{"compound": "4H-SiC", "space_group": "P63mc", "system": "Pt on Si's site, 4H polytype, charge 0, spin 1, on the hexagonal site of Si, about Cs symmetry, nucleus: C with 3 Si at 1.85 to 1.86 Å and 1 Pt at 2.06 Å, 2.06 Å from the atom with the most spin", "method": "DFT-HSE06", "remark": "the ground state is unsure", "A(¹³C) principal value (smallest in magnitude) [MHz]": 4.13, "¹³C hyperfine tensor eigenvalue with the second-largest absolute value [MHz]": 8.22, "¹³C hyperfine tensor eigenvalue with the largest absolute value [MHz]": 38.2, "core spin-polarisation contribution to the ¹³C Fermi contact term [MHz]": -13.9}
{"compound": "C", "space_group": "Fd3̄m, No. 227", "system": "point defect Os_C, charge -1, spin 1/2, about C3v symmetry, nucleus: C with 4 C at 1.49 to 1.56 Å, 2.7 Å from the atom with the most spin, mean of 3 alike", "method": "DFT-HSE06", "A(¹³C) principal value (smallest in magnitude) [MHz]": 14.8, "¹³C hyperfine tensor eigenvalue with the second-largest absolute value [MHz]": 15.0, "¹³C hyperfine tensor eigenvalue with the largest absolute value [MHz]": 18.6, "core spin-polarisation contribution to the ¹³C Fermi contact term [MHz]": -0.18}